At the SevenNet-0 (machine-learned potential) level, Hf₂NbC₃ in P3̄m1, No. 164 shows a Hill shear modulus of 144.2 GPa, a VRH-averaged elastic modulus E of 366.8 GPa, an elastic stiffness constant C11 of 446.4 GPa, an elastic stiffness constant C12 of 159.1 GPa, an elastic stiffness constant C13 of 196.5 GPa and an elastic stiffness constant C33 of 416.8 GPa. At the MACE-MPA-0 (machine-learned potential) level, ZrMoN₂ in R3̄m, No. 166 shows a Hill shear modulus of 69.47 GPa, a VRH-averaged elastic modulus E of 189.0 GPa, an elastic stiffness constant C11 of 322.7 GPa, an elastic stiffness constant C12 of 179.5 GPa, an elastic stiffness constant C13 of 188.1 GPa and an elastic stiffness constant C33 of 272.7 GPa. At the MACE-MPA-0 (machine-learned potential) level, PdNi₃Ge₂Si₂ in Pm, No. 6 shows a Hill shear modulus of 59.85 GPa and a VRH-averaged elastic modulus E of 157.0 GPa. At the MACE-MPA-0 (machine-learned potential) level, BaAl₂TiO₆ in P4/mmm, No. 123 shows a Hill shear modulus of 81.10 GPa, a VRH-averaged elastic modulus E of 210.1 GPa, an elastic stiffness constant C11 of 279.6 GPa, an elastic stiffness constant C12 of 154.0 GPa, an elastic stiffness constant C13 of 96.04 GPa and an elastic stiffness constant C33 of 292.2 GPa. According to PET-OMat-S (machine-learned potential), InC₆ in P6/mmm, No. 191 has a Hill shear modulus of 59.89 GPa, a VRH-averaged elastic modulus E of 148.4 GPa, an elastic stiffness constant C11 of 474.7 GPa, an elastic stiffness constant C12 of 89.69 GPa, an elastic stiffness constant C13 of -33.11 GPa and an elastic stiffness constant C33 of 112.4 GPa. At the PET-MAD-S 1.6 (machine-learned potential) level, ZrGeSi₄N₈ in R3m, No. 160 shows a Hill shear modulus of 180.7 GPa, a VRH-averaged elastic modulus E of 438.3 GPa, an elastic stiffness constant C11 of 520.2 GPa, an elastic stiffness constant C12 of 141.2 GPa, an elastic stiffness constant C13 of 112.4 GPa and an elastic stiffness constant C33 of 518.3 GPa. At the SevenNet-0+D3(BJ) (machine-learned potential) level, Li₃SrInTe₄ in P4̄3m, No. 215 shows a Hill shear modulus of 8.43 GPa, a VRH-averaged elastic modulus E of 22.79 GPa, an elastic stiffness constant C11 of 40.91 GPa, an elastic stiffness constant C12 of 18.09 GPa, an elastic stiffness constant C44 of 6.87 GPa and a νH of 0.352. According to PBE+D3, Cd₄Hg₂SSe₅ in P3m1, No. 156 (remark: doubtful) has a Hill shear modulus of 10.89 GPa, a VRH-averaged elastic modulus E of 30.39 GPa, an elastic stiffness constant C11 of 63.69 GPa, an elastic stiffness constant C12 of 45.14 GPa, an elastic stiffness constant C13 of 35.87 GPa and an elastic stiffness constant C33 of 76.22 GPa.